| crystal | case | theory | remark | per-cell infrared absorption intensity for light polarized normal to the surface [km/mol] |
|---|---|---|---|---|
| α-cristobalite SiO<sub>2</sub>(101) with a single-silanol density of 4.9 nm⁻² | band of the antisymmetric deformation of CH3 bonded to C (2 modes per cell) at the reacting site after the step O-SiMe3* + ZnEt2 → O-ZnEt* + SiMe3Et (earlier: SiMe3(NMe2) binds at O-H and loses NMe2 as HNMe2), 1.6 nm² surface cell | r2SCAN+rVV10 | not checked against measurements; the product may have lower forms | 2.1 |